Calculated properties

Task: estimate the r2SCAN result for the (100) surface of PdSn4 [P4/nbm] (12.9 Å film).
Answer: ⟨dNN⟩ 2.719 Å, z_max − z_min of the slab's atomic positions 11.89 Å and smallest interatomic separation 2.683 Å

Task: estimate the HSE06 result for YAgS₂(0 0 1) [No. 12] (12.2 Å thin film).
Answer: ⟨dNN⟩ 2.535 Å, z_max − z_min of the slab's atomic positions 11.98 Å and smallest interatomic separation 2.468 Å